DFT results

- PdTe2 in P-3m1, +1.6% biaxial strain in the (0001) plane, other dimensions held: MACE-MPA-0 (machine-learned potential) energy difference ΔE with respect to the unstrained lattice 5.105 meV/atom, avg. in-plane stress (+ = tension) 1.961 GPa
- W2Mo2S7Se in Pm: PET-OMAD-S+D3(BJ) (machine-learned potential) mean atomic volume 16.7 Å³/atom
- GeZn2Zr in P4/mmm: PBEsol DOS near EF (about ±0.2 eV) 0.315 states/eV per atom, average vF 7.424 10⁵ m/s
- BN2Ni in P-6m2: LDA (remark: doubtful) average vF 3.625 10⁵ m/s
- Al2AsSb in P3m1: PET-OMAD-S (machine-learned potential) (remark: without LO-TO splitting) top zone-centre optical mode 344 cm-1
- In2AlSb3 in P3m1: PBEsol bulk modulus 46 GPa
- GeSi2O6 in C2, +1% biaxial strain in the (001) plane: PBE mean atomic volume 13.9 Å³/atom
- CaGe2 (calcium digermanide) in P63mc, biaxially strained by +2% in the (0001) plane: PET-MAD-S 1.6 (machine-learned potential) energy difference ΔE with respect to the unstrained lattice 6.851 meV/atom, avg. in-plane stress (+ = tension) 2.296 GPa
- AlGa2P3 in Cm: MACE-MPA-0 (machine-learned potential) total energy minus that of the Cmc21 configuration in which 44% of pairs are unlike -0.696 meV/atom
- Cl8Na2Zr3 in R3m: PET-MAD-S 1.6 (machine-learned potential) shear modulus (VRH average) 13.86 GPa, aggregate Young's modulus Y (VRH) 36.50 GPa, stiffness matrix element C11 68.05 GPa, stiffness matrix element C12 25.26 GPa, stiffness matrix element C13 17.29 GPa, stiffness matrix element C33 49.59 GPa
- Cu2HfO4V in P4/mmm, external pressure of 8 GPa: PBEsol theoretical band-gap energy 0.00 eV
- SSn2Te in Pm: r²SCAN directional harmonic mean hole mass ⟨1/mh*⟩⁻¹ 0.231 m_e
- CsSb2 in Fd-3m: PBEsol bulk modulus 34 GPa
- AlIn6Sb7 in R3, biaxially strained by -3.6% in the (0001) plane: PBE (remark: doubtful) energy difference ΔE with respect to the unstrained lattice 25.40 meV/atom
- C11b niobium disilicide, biaxially strained by +0.5% in the (001) plane: PBE (remark: without LO-TO splitting) top zone-centre optical mode 331 cm-1
- Ba2SbTaO6 in R-3: MACE-MPA-0 (machine-learned potential) mean atomic volume 15.8 Å³/atom